Calculated properties

Q: What does SOGGA give for a (100)-oriented Mo1 Nb5 Ti2 surface [I4/mmm] (thickness t = 6.8 Å) (remark: doubtful: it includes the strain energy of another functional's geometry)?
A: The surface energy is 2.4 J/m².

Task: estimate the HSE06 result for Tl_In in Au1 In1 Zr1 [F4̄3m] (1 out of 8).
Answer: calculated widest gap near the Fermi level 0.676 eV and calculated gap between filled and empty levels 0.676 eV

Task: estimate the PET-OMat-S (machine-learned potential) result for a (100)-oriented Pt1 Si2 Zr2 surface [P4/mbm] (thickness t = 6.3 Å).
Answer: surface energy 1.8 J/m²

Q: What does HSE12 give for Fe_V in N3 Ti5 V1 [Cmmm] (1 out of 4) (remark: doubtful: the cells may be in different spin or electronic states, so their differences needn't come from the stated change)?
A: The net spin moment of the cell is 6.247 μB.

Q: What does HSEsol give for a (001)-oriented slab of Ir1 Sc1 Ti1 (thickness ≈ 8 Å, indices referred to the ordered cell, Y substituted for the outermost Sc) (remark: doubtful)?
A: The work function is 3.0 eV.

Task: estimate the r2SCAN+SOC result for the (10-10) surface of Zr2Ta3Ir [P63/mmc] (9.5 Å film).
Answer: work function 3.9 eV

Q: What does r2SCAN+rVV10 give for a (010)-oriented N2 O1 Ta1 Y1 surface [Pmc2₁] (thickness t = 10.9 Å)?
A: The surface energy is 1.4 J/m².

Q: What does HSE06 give for ordered MoAs₀.₇₅P₀.₂₅ [Pm]?
A: The density of states within about 0.4 eV of the Fermi level is 0.408 states/eV per atom.

Task: estimate the MACE-MPA-0+D3(BJ) (machine-learned potential) result for V_As× (next to 1 Al and 3 Ga) in Al2 As3 Ga2 Sb1 [P3m1] (32-atom supercell, elemental reference states).
Answer: formation energy 3.0 eV

Task: estimate the r2SCAN result for the (010) surface of LaPSe [Pnma] (11.6 Å film).
Answer: mean distance to the nearest neighbour 2.681 Å, distance between the film's outermost nuclei 10.30 Å and shortest distance between two atoms 2.137 Å

Task: estimate the LDA result for the (11-20) surface of AuInSn2 [R3m] (6.5 Å film) (remark: doubtful).
Answer: density of states within about 0.2 eV of the Fermi level 0.245 states/eV per atom

Task: estimate the HSE06 result for Ag_Y× (site 1 of 2) in Ag1 Na1 Se4 Y2 [P2/m] (supercell of 32 atoms).
Answer: calculated widest gap near the Fermi level 1.959 eV and calculated gap between filled and empty levels 0.000 eV